Calculated properties

Compound & Space group & Case & Functional & Remark & Result \\
\hline
gas-phase proton-transfer reaction HfF$_{4}$ + HCl → HfClF$_{3}$ + HF & - & - & PBE0-D3(BJ)//ωB97X-D3(BJ) & the same calculation in ωB97M-V missed its lab check on transition metals' reaction enthalpies & reaction enthalpy at 298 K 18.4 kJ/mol \\
CuAl$_{2}$ (copper dialuminide) & I4/mcm, tetragonal & Co solute, rich conditions defined by equilibrium with the elemental solids or by vacancy formation energies falling to zero, other intermetallic or compound phases disregarded & RPBE on r²SCAN geometries & the same calculation in r2SCAN missed its lab check; this route is in doubt & equilibrium activation energy of diffusion by Al vacancies, from its most stable site (Cu-rich) 2.85 eV; equilibrium activation energy of diffusion by Al vacancies, from its most stable site (Al-rich) 3.75 eV \\
amorphous indium gallium zinc oxide with an atomic ratio of In:Ga:Zn = 1:4:1 & - & Ga atom (bonded to 6 O at 1.92 to 2.07 Å), undefected host, quenched structure no. 1 & HSE06 on r²SCAN geometries & such values missed their lab check; a learned potential made the glass & quadrupole coupling C_Q of ⁷¹Ga -9.9 MHz \\
gas-phase reaction Si(CH3)3(OCH3) + SiH3NHSiH3 → Si(CH3)3(N(SiH3)2) + CH3OH & - & second reactant: a molecular model of an imide bridge; surface modeled: silicon nitride & PBE0-D3(BJ)//ωB97X-D3(BJ) & not checked against measurements & activation enthalpy at 298 K (from separated reactants, singlet path) 145.1 kJ/mol \\
free pair of neutral nitrogen and sulfur atoms & - & unrestricted formalism, lowest electronic state obtained & scalar-relativistic LDA & unlike r2SCAN's & net number of unpaired spins (0.15 Å apart) 1 \\
tetragonal strontium titanate & I4/mcm, tetragonal & Cu-for-Ti substitution, charge -1, spin 1, about C1 symmetry, nucleus: Ti with 6 O at 1.91 to 2.01 Å, 3.9 Å from the atom with the most spin, mean of 3 alike & DD-PBE0 on HSE06 geometries & some of the distortion may be the host's own & net spin on the atom (in its Voronoi cell) 0.014 electrons \\
Ir & Fm-3m & C-C pair (interstitial C), 108-site supercell, 2.85 Å apart, sharing 2 host neighbours, each C beside 6 Ir & r2SCAN & not checked against measurements & binding energy (positive if they attract) -0.203 eV \\
TaN (tantalum nitride) & P$\bar{6}$2m, hexagonal & O at an interstitial site, in 1 bar H$_{2}$O + 1 bar H$_{2}$, provided no compound precipitates & RPBE on rescaled r²SCAN geometries & not checked against measurements & log10 of the solubility in O atoms per host atom (100 °C) -10.4; log10 of the solubility in O atoms per host atom (400 °C) -7.0; log10 of the solubility in O atoms per host atom (800 °C) -5.3 \\
model SiOCH: methylated a-SiO$_{2}$, 2.8 Si-CH$_{3}$ nm⁻², 1.4 OH nm⁻² & - & reaction Ru(chd)(CO)3 → Ru(chd)(CO)2* + CO (Ru(chd)(CO)3 = tricarbonyl(1,3-cyclohexadiene)ruthenium), lateral cell area: 1.45 nm² & optB88-vdW//r²SCAN+rVV10 & r2SCAN+rVV10 missed its lab check on barriers; one patch of a glass that a learned potential made; the slab may have a lower form & activation barrier (from the adsorbed state) 1.51 eV; transition-state energy (relative to the separated reactants) 0.67 eV \\
amorphous HfO2 with 6.7 OH per nm² & - & reaction O-H* + HfCl4 → O-HfCl3* + HCl at a full inhibitor layer of iodoethane (bound by EtI → C2H5* + I*; 1.7 per nm²), less one molecule per cell,, 1.19 nm² cell, gas at 10 Pa & transition-state theory on optB88-vdW//r²SCAN+rVV10 & not checked against measurements; one patch of a glass that a learned potential made; with estimated vibrations & log10 of the net rate per site in s⁻¹, ignoring competing reactions (150 °C) -3.9; log10 of the net rate per site in s⁻¹, ignoring competing reactions (250 °C) -0.7; log10 of the net rate per site in s⁻¹, ignoring competing reactions (350 °C) 1.5 \\
the gas-phase dissociative electron attachment e⁻ + SiH2(PMe3) → SiH(PMe3)⁻ + H & - & - & B2GP-PLYP-D3(BJ)//ωB97X-D3(BJ) & not checked against measurements & thermochemical threshold energy at 0 K 2.75 eV \\
amorphous MoO$_{3}$ with 4.1 × 10¹⁴ OH/cm² (model of Mo native oxide) & - & (benzene)(1,3-cyclohexadiene)ruthenium adsorbed, lateral cell area: 1.46 nm² & transition-state theory on rev-vdW-DF2//r²SCAN+rVV10 & not checked against measurements; one patch of a glass that a learned potential made & Arrhenius activation energy of molecular desorption (250 °C) 1.28 eV; log10 of the rate constant of molecular desorption in s⁻¹ (150 °C) 3.0; log10 of the rate constant of molecular desorption in s⁻¹ (250 °C) 6.0; log10 of the rate constant of molecular desorption in s⁻¹ (350 °C) 7.9; log10 of the rate constant of molecular desorption in s⁻¹ (450 °C) 9.3 \\
HF-induced splitting of GeH$_{2}$(OH)-SiH$_{3}$ (SiGe model cluster) at its Ge–Si bond under aqueous conditions & - & plus 3 explicit H2O, etchant conc. 1 M, proceeding associatively on a path other than the lowest found & LC-ωPBE-D3(BJ)/SMD//B3LYP-D4 & this method missed its lab check; ωB97M-V's barriers for Ge and SiGe are far above those from measured etch rates & Gibbs energy barrier at 25 °C (largest rise from the reactants or any minimum reached first) 165.9 kJ/mol \\
c-silicon & - & Sc on a lattice site, charge state -1, free-carrier scattering neglected, defect concentration 1 × 10²⁰ cm⁻³ & r²SCAN + T-matrix and Boltzmann transport & this method missed its lab check on dopants that give free carriers; its structure depends on the supercell's size & mean phonon-defect scattering rate from the force-constant change alone (1 THz) 0.59 ns⁻¹; mean phonon-defect scattering rate from the force-constant change alone (1.5 THz) 3.7 ns⁻¹; mean phonon-defect scattering rate from the force-constant change alone (2 THz) 20 ns⁻¹; mean phonon-defect scattering rate from the force-constant change alone (3 THz) 170 ns⁻¹; mean phonon-defect scattering rate from the force-constant change alone (4 THz) 230 ns⁻¹; mean phonon-defect scattering rate from the force-constant change alone (6 THz) 130 ns⁻¹ \\
monoclinic gallium oxide & - & C-for-O substitution, O site type: 4 × Ga at mean 2.01 Å, spin polarization 1 μB at q = -1 and 0 μB at q = -2, metastable minimum used for q = -1 & DD-r²SCAN & such values missed their lab check & vertical emission energy if radiative (electron capture at charge -1) 0.18 eV; vertical photoionization energy (electron release from charge -2) 2.55 eV \\
amorphous Al$_{2}$O$_{3}$ with 7.2 OH/nm² & - & reaction [C8H17S]* + MoCl5 → Cl* + [C8H17S]MoCl4 at a full inhibitor layer of 1-octanethiol (bound by OctSH + OH* → C8H17S* + H2O; 4.5 per nm²), cell footprint 1.11 nm², gas pressure set to 10 Pa & transition-state theory on optB88-vdW//r²SCAN+rVV10 & not checked against measurements; from a constrained structure, not a true saddle; one patch of a glass that a learned potential made; the separated products may be too high; the slab has a lower form; the top may be a constrained point on the way into the layer; with estimated vibrations & log10 of the net rate per site in s⁻¹, ignoring competing reactions (250 °C) -2.7; log10 of the net rate per site in s⁻¹, ignoring competing reactions (400 °C) -2.3; log10 of the net rate per site in s⁻¹, ignoring competing reactions (550 °C) -1.9 \\
the gas-phase dissociative electron attachment e⁻ + RhF5 → RhF4 + F⁻ & - & - & ωB97M-V//ωB97X-D3(BJ) & not checked against measurements & thermochemical threshold energy at 0 K -1.95 eV \\
InGaZnO$_{4}$ in the amorphous state & - & Zn atom (bonded to 4 O; 2.62 Å from the defect) at an O vacancy holding one H (charge +1; as H on metal; the missing O was bonded to 1 Ga and 3 Zn; nearest metals Zn at 1.8 Å, Zn at 1.9 Å, Zn at 2.6 Å, Ga at 3.0 Å and In at 3.4 Å) & LAK on r²SCAN geometries & such values missed their lab check; a learned potential made the glass & quadrupole coupling C_Q of ⁶⁷Zn -23.0 MHz \\
amorphous indium gallium zinc oxide with an atomic ratio of In:Ga:Zn = 5:1:3 & - & hydroxyl's O at interstitial H (charge -1; with two electrons trapped on metals) & r²SCAN ΔSCF & a learned potential made the glass; most sites may ionize in a larger cell; some sites aren't minima in HSE06; most sites include a lasting rearrangement of the glass; most sites are probably less stable than at charge +1 & scatter (1σ) of the core-level O 1s binding-energy shift (over 16 sites) 0.51 eV \\
CoSi$_{2}$ (cobalt disilicide) & Fm$\bar{3}$m, cubic & Ge-for-Si substitution, rich conditions defined by equilibrium with the elemental solids or by vacancy formation energies falling to zero, other intermetallic or compound phases disregarded & optB86b-vdW on r²SCAN geometries & not checked against measurements & solution energy (Co-rich, Ge from bulk Ge) 0.01 eV; solution energy (Si-rich, Ge from bulk Ge) 0.68 eV \\
surface step Ru(CH$_{2}$C(CH)CH$_{2}$)(CO)$_{3}$* → Ru(CO)$_{3}$* + CH$_{2}$C(CH)CH$_{2}$* on the Ru(0001) surface & - & - & r²SCAN+rVV10//rev-vdW-DF2 & this method puts whole depositions too far uphill; a ligand is bound by another atom than usual & reaction energy (each species adsorbed separately) -0.03 eV \\
Si(001)–Si$_{4}$O$_{5}$N$_{2}$ interface & - & O atom (bonded to 3 Si at 1.74 to 1.80 Å; 0.1 Å from the defect's centre; 3.0 Å into the amorphous Si4O5N2 from the interface) at an N vacancy (charge +1; 3.0 Å into the amorphous Si4O5N2 from the interface) in a stack & HSE06 ΔSCF & atoms' shifts narrowly missed their lab check; one small model of the interface; atoms move off their sites & core-level O 1s binding-energy shift (relative to the mean line inside the amorphous Si4O5N2 without the defect) 2.23 eV \\
TiAl$_{3}$ (titanium trialuminide) & I4/mmm, tetragonal & interstitial H diffusion & r2SCAN & not checked against measurements & migration barrier for diffusion in three dimensions (without zero-point energy) 0.98 eV; migration barrier for diffusion in three dimensions (with zero-point energy) 0.97 eV \\
(La, Si)-codoped Hf$_{0.5}$Zr$_{0.5}$O$_{2}$ in the antipolar Pbca structure (12.5% and 6.25% cation substitution, respectively, with compensating vacancies at 3.12% of O sites) & - & cell and ions relaxed to zero stress, single Hf$_{13}$Zr$_{13}$La$_{4}$Si$_{2}$O$_{62}$ SQS cell & r²SCAN+rVV10 & - & effective coordination number of La 7.1; mean bond length of La 2.431 Å; effective coordination number of Hf 6.5; mean bond length of Hf 2.130 Å; effective coordination number of Zr 6.3; mean bond length of Zr 2.133 Å \\
amorphous indium gallium zinc oxide with an atomic ratio of In:Ga:Zn = 2:1:2 & - & Ga atom (bonded to 5 O; to 4 O without the defect; 2.40 Å from the defect) at interstitial H (charge -1; as a hydroxyl; nearest metals Ga at 2.4 Å, Zn at 2.4 Å, Zn at 2.6 Å, Zn at 2.7 Å and Zn at 2.9 Å) & HSE06 on r²SCAN geometries & such values missed their lab check; a learned potential made the glass; metals trap two of the electrons, and in HSE06 such forms are almost never as stable as charge +1; includes a lasting rearrangement of the glass & quadrupole coupling C_Q of ⁷¹Ga 10.9 MHz \\
aqueous-phase ligand exchange [Co(C$_{3}$H$_{2}$O$_{4}$)(H$_{2}$O)$_{4}$] + C$_{3}$H$_{2}$O$_{4}$²⁻ → [Co(C$_{3}$H$_{2}$O$_{4}$)$_{2}$(H$_{2}$O)$_{2}$]²⁻ + 2 H$_{2}$O & - & ligand, in any protonation state: malonate & r²SCAN-D4/SMD//B3LYP-D4 with no outer waters & the same calculation in ωB97M-V/SMD missed its lab check; the method's mean absolute error on like measurements is 8.8 log units & log10 of the binding constant at 25 °C 10.6 \\
gas-phase dissociative ionization e⁻ + B(SMe)3 → B(SMe)2 + SMe⁺ + 2 e⁻ & - & - & ωB97M-V//ωB97X-D3(BJ) & not checked against measurements & thermochemical threshold energy at 0 K 13.47 eV \\
amorphous GaZnO_x (Ga/Zn = 1/5) & - & Zn atom (bonded to 4 O; to 3 O without the defect; 2.74 Å from the defect) at an O vacancy holding one H (charge +1; as H on metal; the missing O was bonded to 4 Zn; nearest metals Zn at 1.7 Å, Zn at 2.1 Å, Zn at 2.7 Å, Zn at 2.7 Å and Ga at 3.2 Å) & r2SCAN & such values missed their lab check; a learned potential made the glass & quadrupole coupling C_Q of ⁶⁷Zn -23.8 MHz; field-gradient asymmetry η 0.84 \\
Si-N bond breaking by H2O (HF-assisted, aqueous, Si3N4 cluster model Si(NHSiH$_{3}$)$_{2}$F-NHSiH$_{3}$) & - & explicit solvation by 3 further H2O, 1 mol dm⁻³ etchant, by an associative mechanism & ωB97M-V/SMD//B3LYP-D4 & this method missed its lab check & electronic energy of the reactant complex relative to the separated reactants -28.9 kJ/mol; electronic energy of the first transition state relative to the separated reactants (Si-O forms) -11.7 kJ/mol; electronic energy of the first intermediate relative to the separated reactants (adduct) -29.0 kJ/mol; electronic energy of the second transition state relative to the separated reactants (2 H transfers) -5.0 kJ/mol; electronic energy of the second intermediate relative to the separated reactants (adduct) -58.9 kJ/mol; electronic energy of the third intermediate relative to the separated reactants (adduct) -62.0 kJ/mol \\
single molybdenum adatom on the (111) surface of body-centered cubic molybdenum & - & larger supercell (135 sites), unreconstructed surface & PBEsol & the same calculation in r2SCAN missed its lab check; this ideal face wouldn't be stable in equilibrium & migration barrier 2.04 eV \\
InAs (indium arsenide) & F$\bar{4}$3m, cubic & 1/2[1$\bar{1}$0](111) slip, glide-set slip & r2SCAN & - & slip vector length 4.320 Å \\
clean W(110) & - & CF3C2H4SH adsorbed, cell footprint 1.13 nm², gas pressure set to 10 Pa & transition-state theory on rev-vdW-DF2//r²SCAN+rVV10 & this method missed its lab check on desorption & log10 of the equilibrium fractional coverage by the intact molecule, ignoring reactions (250 °C) 0.0 \\